## amorphous SiO2 with 4.1 OH per nm², O atom (in a molecule with no bond to the surface; bonded to H and C; accepting an H bond from O, donating an H bond to O) of intact adsorbed EtOH, coverage 0.69 per nm²
PBEsol ΔSCF on r2SCAN+rVV10 geometries results
remark: not checked against measurements; one small patch, and a learned potential made the glass; the surface is metastable, as it has a lower form
core-level O 1s binding-energy shift (relative to O bonded to H and C in gaseous EtOH): -0.25 eV